ilmenite NaBiO$_3$ by PBE -> magnetic moment 0.00 μB/atom
FeOsO$_4$ (space group No. 109) by r²SCAN+U -> magnetic moment 0.00 μB/atom
Ni$_6$Ge$_2$Si (space group No. 189) by r2SCAN -> magnetic moment 0.00 μB/atom
PtSeS (space group P3m1) by r²SCAN+D4 -> magnetic moment 0.00 μB/atom
MnHfO$_3$ (space group No. 62) by r2SCAN -> magnetic moment 0.00 μB/atom
Li$_3$(CN$_2$)(OCN) (space group No. 156) by r2SCAN -> magnetic moment 0.00 μB/atom
Zr$_5$Ge$_3$B (space group No. 193) by r2SCAN -> magnetic moment 0.00 μB/atom
RbBrF$_4$ (space group No. 140) by r2SCAN -> magnetic moment 0.00 μB/atom
AcTaO$_4$ (space group No. 88) by PBE -> magnetic moment 0.00 μB/atom
Mn$_3$C$_4$Sb (space group No. 12) by r²SCAN+rVV10 -> magnetic moment 0.38 μB/atom
ScNiSn (space group No. 194) by r2SCAN -> magnetic moment 0.00 μB/atom
Li5Fe2Si2O9 (space group P-1) by r²SCAN+U -> magnetic moment 0.00 μB/atom
BaCuTiS$_3$ (space group No. 63) by r2SCAN (remark: the magnetic order is undecided) -> magnetic moment 0.17 μB/atom
zinc blende SiC by PBE -> magnetic moment 0.00 μB/atom
La$_2$Re$_4$AlSi$_3$C$_2$ (space group No. 99) by r2SCAN -> magnetic moment 0.00 μB/atom
RbICl2 (space group R-3m) by r2SCAN -> magnetic moment 0.00 μB/atom
RbKTe (space group No. 129) by PBE -> magnetic moment 0.00 μB/atom
CaEuZr$_2$O$_6$ (space group No. 26) by r2SCAN -> magnetic moment 0.00 μB/atom
YCo$_3$Ga$_2$ (space group No. 191) by r2SCAN -> magnetic moment 0.00 μB/atom
Al2Si5O13 (space group C2) by r²SCAN+D4 -> magnetic moment 0.00 μB/atom
Yb$_2$TiS$_4$ (space group No. 65) by r2SCAN -> magnetic moment 0.00 μB/atom
Cr$_2$SbAsO$_6$ (space group No. 146) by HSE06 -> magnetic moment 0.00 μB/atom
LaNi$_3$CuAl (space group No. 10) by r2SCAN -> magnetic moment 0.00 μB/atom
CsAu$_3$S$_2$ (space group No. 194) by r2SCAN -> magnetic moment 0.00 μB/atom